Calculated properties

rev-vdW-DF2 gives BH$_{2}$ on the (321) surface of molybdenum a closest B(ads)–Mo(surf) contact of 2.28 Å, a closest H(ads)–Mo(surf) contact of 1.93 Å and a max. B-H bond length (adsorbate) of 1.30 Å.